First-principles data

crystal  symmetry  system  functional  remark  result
Pd + Tl system (two neutral atoms in free space)  -  state: lowest found, ratio: interaction energy / unscreened nuclear repulsion energy  scalar-relativistic r2SCAN  not checked against measurements  screening function (0.9 Å apart) 0.00813; screening function (1 Å apart) 0.00573
conversion of H2* + F* to HF* + H* over IrSi(011) with Si termination (b the shortest axis, c the longest)  -  -  rev-vdW-DF2  not checked against measurements  reaction energy (each species adsorbed separately) 1.00 eV
SiBrI2* → SiI2* + Br* on the Si-terminated tetragonal WSi2(112) surface  -  -  r2SCAN+rVV10//rev-vdW-DF2  not checked against measurements; a pose with a barely broken bond is lower  reaction energy (each species adsorbed separately) -0.61 eV
single Cr adatom on a free-standing pristine 1H-WSe2 monolayer  -  at the highest point of the minimum-energy path through the sheet  r2SCAN+rVV10  -  deformation energy of the sheet 5.58 eV
α-quartz SiO2  P3221  Ga on Si's site next to interstitial H, charge 0, C1 symmetry  PBEsol at r2SCAN's lattice  -  bond length H-O (at the defect) 0.996 Å; distance H···O (to the nearest acceptor that the defect's H faces) 2.081 Å
HfO2/SiO2 on Si0.75Ge0.25(001) strained to Si  -  Si atom (bonded to 2 O at 1.63 to 1.64 Å, 1 Si at 2.36 Å and 1 Ge at 2.45 Å; 4.6 Å from the defect's centre; 0.2 Å into the Si0.75Ge0.25 from the Si0.75Ge0.25/SiO2 interface at the channel's upper face) at interstitial H (charge +1; 0.9 Å into the Si0.75Ge0.25 from the Si0.75Ge0.25/SiO2 interface at the channel's upper face) in a stack  r2SCAN ΔSCF on HSE06 geometries  atoms' shifts narrowly missed their lab check; one small model of the interface; the alloy is an ordered stand-in; the frozen core made Si's shifts 12% too large in test molecules  core-level Si 2p binding-energy shift (relative to the mean line inside the Si0.75Ge0.25 without the defect) 2.24 eV
reaction Ru(C2H5)Cp(CO)2* + O* → Ru(C2H5)Cp(CO)* + CO2* on Ru(10-15)  -  -  rev-vdW-DF2  a lower path, on which other bonds change too, may exist; a much lower path may exist  Ru-C distance in the transition state (breaking bond) 2.88 Å; C-O distance in the transition state (forming bond) 1.81 Å; magnitude of the transition state's imaginary frequency (rigid slab) 410 cm-1; net Bader charge on the adsorbate in the transition state -1.40 e; zero-point correction to the forward barrier 0.02 eV
bare Pd(111) surface  -  etch step ClF3(g) → ClF2 (on 3 Pd) + F (on 3 Pd) (ClF3 breaking its Cl-F bond), surface area of 1.05 nm² per cell  r2SCAN+rVV10  not checked against measurements; r2SCAN+rVV10's magnetism here may be an artefact  reaction energy (from the separated reactants to the product) -4.23 eV
Si-N cleavage reaction in silicon nitride wet etching by aqueous OH⁻ (model cluster Si(NHSiH3)(NH2)2-NH2)  -  with 3 extra explicit water molecules and 1 M etchant, via an associative route  PBE0-D3(BJ)/SMD//B3LYP-D4  this method missed its lab check  Gibbs energy of the reactant complex relative to the separated reactants (25 °C) 23.0 kJ/mol; Gibbs energy of the first transition state relative to the separated reactants (Si-O forms, 25 °C) 64.5 kJ/mol; Gibbs energy of the first intermediate relative to the separated reactants (adduct, 25 °C) 35.7 kJ/mol; Gibbs energy of the second transition state relative to the separated reactants (H transfer, 25 °C) 35.2 kJ/mol; Gibbs energy of the second intermediate relative to the separated reactants (adduct, 25 °C) 21.3 kJ/mol; Gibbs energy of the product complex relative to the separated reactants (25 °C) -35.1 kJ/mol
gas-phase reaction Rh(hfac)3 + NH3 → Rh(NH2)(hfac)2 + Hhfac  -  hfac: hexafluoroacetylacetonato  r2SCAN-D4//PBE0-D3(BJ)  not checked against measurements  reaction enthalpy at 298 K 161.4 kJ/mol
bare W(110) versus amorphous HfO2 with 6.7 OH per nm²  -  initial uptake of MoO2Cl2 after the inhibitor acetylacetone (enol) (100 Pa; a full layer wherever it stays), precursor at 10 Pa  transition-state theory on rev-vdW-DF2//r2SCAN+rVV10 (no better than guessing on published processes)  this method missed its lab check on sticking probabilities; first steps on ideal surfaces, not a film's selectivity; one patch of a glass that a learned potential made; this approach missed its lab check on selectivity; uptake on HfO2 is rough; uptake on W(110) is rough  log10 of the uptake rate on W(110) over that on HfO2 (250 °C) 3.9
amorphous In-Ga oxide (In:Ga = 3:1)  -  O atom (bonded to 2 In and 1 Ga; 2.70 Å from the defect) at an O vacancy holding two H (charge 0; as two H on metals; the missing O was bonded to 2 In and 2 Ga; nearest metals Ga at 2.1 Å, In at 2.1 Å, Ga at 2.2 Å, In at 2.5 Å and Ga at 3.3 Å)  HSE06 on r2SCAN geometries  such values missed their lab check; a learned potential made the glass  quadrupole coupling C_Q of ¹⁷O 4.82 MHz